Calculated properties

Crystal & Case & Functional & QTAIM atomic charge of Cd in the ground state [e] & Change in Cd Bader charge relative to the perfect crystal [e] \\
\hline
cubic cadmium telluride & Na–vacancy defect pair (NaCd–VTe), charge +1, atom: Cd with 3 Te at 2.76 Å, 3.6 Å from the defect & r2SCAN & 0.56 & -0.05 \\